Within r²SCAN, the 11 O atoms (those within 4 Å of the defect) at interstitial H (charge -1; as H on metal; nearest metals Zn at 1.6 Å, Zn at 2.0 Å, Zn at 2.6 Å, Ga at 3.1 Å and Ga at 3.2 Å) in amorphous InGaZnO4 of low density (5.53 g/cm³) (remark: not checked against measurements; a learned potential made the glass; usually not the lowest form at this charge; without the cell's charged background, about 0.2 eV higher per unit of positive charge) is found to have a mean initial-state chemical shift in O 1s binding energy with respect to the same sites in the defect-free host of -0.21 eV.